TASK run on interstitial H near the interface of Si₃N₄ on the polar faces of Al₀.₂₅Ga₀.₇₅N, 5.8 Å into the Al0.25Ga0.75N from interface 2, the N face, (000-1), of Al0.25Ga0.75N against Si3N4, bonded to 1 N at charge +1, bonded to 3 Al at charge -1 (remark: one site in one model; its depth differs with its charge; the same calculation in HSE06 missed its lab check) finished: ε(+1/-1) − E_VBM, Al₀.₂₅Ga₀.₇₅N = 2.74 eV
DFT-LDA run on Na-Ga co-doped h-BN-like ZnO (25% Na, 25% Ga of cation sites), constrained to be planar, stress-free, one quasi-random Zn24Na12Ga12O48 cell (remark: not checked against measurements) finished: lattice constant a = 3.481 Å, unit-cell edge c = 4.313 Å